Simulation summary

Compound  Method  Remark  Relaxed-ion inverse interface capacitance [m²/F]  Added EOT (electronic + ionic response) [Å]
Pbca hafnium oxide (011)/P6_3/mmc titanium (0001) stack  r2SCAN+rVV10  an idealized interface; this method failed its lab check  -1.5  -0.5